When CdHgTe2 (space group P4/mmm, tetragonal) is calculated with DFT-PBE, the electronic density of states near the Fermi level (within about 0.4 eV) is 0.418 states/eV per atom.

When CdHg2Te3 (space group C2, monoclinic) (-1.5% uniaxial deformation along [100]) is calculated with DFT-PBE, the a is 7.785 Å, the lattice constant b is 5.003 Å, the c-axis lattice parameter is 10.60 Å, the ρ_calc is 7.240 g/cm3, the ⟨dNN⟩ is 2.737 Å and the shortest Te nearest-neighbour distance is 2.714 Å.

We ran PBE0@PBE on mullite-type Bi2Al4O9 (+2% biaxial strain in (001), no Poisson relaxation) and found that its calculated VBM–CBM gap is 4.9 eV.

We ran DFT-PBE on Ba2La2MnO6 (space group I4/mmm, tetragonal) (remark: doubtful) and found that its spin polarization around the Fermi energy is -30.26 %.